Simulation summary

GGA-PBE predicts that Pb2ZrVS6 in P-3m1 has a magnetic moment of 0.07 Bohr magnetons per atom.